Within HSE06, BaEr2Se4 (Pnma) (remark: 4f levels left out) is found to have a calculated smallest valence-to-conduction band separation at the same k-point of 2.10 eV.
Li4 Np1 O6 Zn1 (C2, No. 5) was studied in HSE06, where its calculated smallest valence-to-conduction band separation at the same k-point equals 4.00 eV.
Within HSE06, Al2 S4 V1 (C2/m, No. 12) is found to have a calculated smallest valence-to-conduction band separation at the same k-point of 3.05 eV.
Cu1 Na1 S2 Se1 Ti1 (Cmcm, No. 63) was studied in HSE06, where its calculated smallest valence-to-conduction band separation at the same k-point equals 0.18 eV, its calculated band gap with SOC equals 0.15 eV and its calculated smallest direct gap including spin–orbit coupling (SOC) equals 0.15 eV.
Within r2SCAN, Cs2BaP4O12 (I-4) is found to have a calculated smallest valence-to-conduction band separation at the same k-point of 6.43 eV.
Within HSE06, H3 P11 (Cm, No. 8) is found to have a calculated smallest valence-to-conduction band separation at the same k-point of 2.08 eV and a calculated band gap with SOC of 2.08 eV.
Within HSE06, O11 U6 (Cm, No. 8) is found to have a calculated smallest valence-to-conduction band separation at the same k-point of 0.71 eV.
Na3Ti2O2(PO4)2F (Fmm2) was studied in r2SCAN, where its calculated smallest valence-to-conduction band separation at the same k-point equals 4.14 eV.